Calculated properties

CCSD(T)//ωB97X-D3(BJ) run on the gas-phase protolysis Ga(CH3)2(OH) + H2O → Ga(CH3)(OH)2 + CH4 (remark: the same calculation in ωB97M-V missed its lab check on activation energies; its basis overbinds saddles with such heavy atoms, so the barrier is probably too low) finished: enthalpy of the singlet transition state relative to the separated reactants at 298 K = 57.2 kJ mol⁻¹